Simulation summary

Within r2SCAN, KGaCl4 (Pnna) is found to have a net magnetic moment of 0.00 μB per atom.

Within r2SCAN, Ba₃I₂O₅W (Imm2) is found to have a net magnetic moment of 0.00 μB per atom.

Within r2SCAN, InO₃Pr (Pnma) (remark: 4f moments left out) is found to have a net magnetic moment of 0.00 μB per atom.

GeNaNbO₅ (Cc) was studied in r²SCAN+rVV10, where its net magnetic moment equals 0.00 μB per atom.

InKTe₂ (I4/mcm) was studied in PBE, where its net magnetic moment equals 0.00 μB per atom.

TiSiSe4 (Cmcm) was studied in r²SCAN+rVV10, where its net magnetic moment equals 0.00 μB per atom.

Within r2SCAN, ClN₂SmTh (P3m1) (remark: 4f moments left out) is found to have a net magnetic moment of 0.00 μB per atom.

Within r2SCAN, GeO₆Si₂ (C2) is found to have a net magnetic moment of 0.00 μB per atom.

Na₂O₃Ti (P1̄) was studied in HSE06, where its net magnetic moment equals 0.00 μB per atom.

Within r²SCAN+rVV10, AsPdSr (P2₁3) is found to have a net magnetic moment of 0.00 μB per atom.

Within r2SCAN, LaNRh (P4/mmm) is found to have a net magnetic moment of 0.00 μB per atom.

Within r2SCAN, PbPa2ZrO8 (I-4) is found to have a net magnetic moment of 0.00 μB per atom.